Simulation summary

We ran r²SCAN+rVV10 on the (0001) surface of CdTiSnSe4Br2 [P3m1] and found that its surface energy per unit area is 0.1 J m-2. When a (100)-oriented surface of CoZn [P4/mmm, #123] is calculated with r2SCAN, the surface energy per unit area is 1.8 J m-2.